Computed values

beta-Ga<sub>2</sub>O<sub>3</sub> in C2/m, #12, Cr substitutional on Ga (Cr<sub>Ga</sub>), octahedrally coordinated Ga site, +1 charge state, spin with 2 unpaired electrons by r²SCAN -> distance from Cr to O (the 5th to 6th nearest O) 2.03 Å, stretching force constant between Cr and O (the 5th to 6th nearest O) 3.4 eV/Å²